DFT results

With r2SCAN, we obtain for Mg2HfAl5 (I4/mmm) a rigidity modulus of 47.3 GPa, an elastic modulus (E) of 119 GPa, a Poisson's ratio σ of 0.26, a density of 4.25 g cm⁻³, a bulk modulus B of 83.8 GPa and a universal elastic anisotropy index of 0.72.
With r2SCAN, we obtain for YRhAg (P63/mmc) a N(EF) of 0.52 per eV per atom.